* rhombohedral InAlO3 (R3c, no. 161): r2SCAN meta-GGA mean electron mass 0.32 electron masses
* monoclinic HfSe2S (P21/m, no. 11): r2SCAN meta-GGA mean electron mass 0.28 electron masses
* beta-Ga2Se3 (Cc, no. 9): r²SCAN+rVV10 mean electron mass 0.19 electron masses
* hexagonal LuAl3C3 (P63/mmc, no. 194): r²SCAN+rVV10 mean electron mass 0.31 electron masses
* TlBiS2 (P63/mmc): r²SCAN+rVV10 mean electron mass 0.21 electron masses
* tetragonal GeP2 (I-42m, no. 121): r²SCAN+rVV10 mean electron mass 0.42 electron masses
* SnOBr2 (Immm): r²SCAN+rVV10 mean electron mass 0.27 electron masses
* rhombohedral GaBN2 (R-3m, no. 166): r2SCAN meta-GGA mean electron mass 0.51 electron masses
* rhombohedral Pb2SeI2 (R-3m, no. 166): r²SCAN+rVV10 mean electron mass 0.32 electron masses
* orthorhombic PbS (Cmcm, no. 63): HSE06 with spin-orbit coupling where it matters mean electron mass 0.24 electron masses [experiment: PbS (Fm-3m): electron mass 0.1 m_e]
* MgMnBr6 (R-3): r²SCAN+rVV10 mean electron mass 1.45 electron masses
* monoclinic Tl2SeO3 (C2/m, no. 12): r²SCAN+rVV10 mean electron mass 0.58 electron masses
* rhombohedral MgGe3Te4 (R3m, no. 160): r²SCAN+rVV10 mean electron mass 0.18 electron masses
* tetragonal KLiZnS2 (I-4m2, no. 119): r2SCAN meta-GGA mean electron mass 0.30 electron masses
* tetragonal Li2MnBr4 (I-4, no. 82): r²SCAN+U mean electron mass 0.41 electron masses
* trigonal CaSb2O6 (P321, no. 150): r2SCAN meta-GGA mean electron mass 0.39 electron masses
* orthorhombic Ag3TeI (Pmmn, no. 59): r²SCAN+rVV10 mean electron mass 0.18 electron masses
* trigonal SrMg2As2 (P-3m1, no. 164): HSE06 with spin-orbit coupling where it matters mean electron mass 0.36 electron masses
* CsMgP (P4/nmm): r²SCAN+rVV10 mean electron mass 0.49 electron masses
* monoclinic Bi2Si2O7 (C2/m, no. 12): r2SCAN meta-GGA mean electron mass 0.78 electron masses
* orthorhombic NaTh2As3 (Immm, no. 71): r²SCAN+rVV10 mean electron mass 0.34 electron masses
* TlSbO3 (R-3): r2SCAN meta-GGA mean electron mass 0.52 electron masses
* orthorhombic Rb2Cu2SnTe4 (Fmm2, no. 42): r2SCAN meta-GGA mean electron mass 0.48 electron masses
* gamma′-GaSe: r²SCAN+rVV10 mean electron mass 0.16 electron masses [experiment: GaSe (phase not stated): electron mass 1.6 m_e (along c)]
* tetragonal Cs2SbCl6 (I41/amd, no. 141): r2SCAN meta-GGA mean electron mass 11.62 electron masses
* kotoite-type Mn3(BO3)2: r²SCAN+U mean electron mass 0.48 electron masses
* SrSc2Po4 (P2/c): r²SCAN+rVV10 mean electron mass 0.58 electron masses
* HgZnI4 (I-4): r2SCAN meta-GGA mean electron mass 0.43 electron masses
* orthorhombic Rb2SnO3 (Cmc21, no. 36): r2SCAN meta-GGA mean electron mass 0.42 electron masses
* tetragonal BaPb4S5 (I4/m, no. 87): r²SCAN+rVV10 mean electron mass 0.33 electron masses
* trigonal ZrSe2 (P-3m1, no. 164): r2SCAN meta-GGA mean electron mass 0.49 electron masses
* tetragonal AgIn2PS2 (I-4m2, no. 119): r²SCAN+rVV10 mean electron mass 0.12 electron masses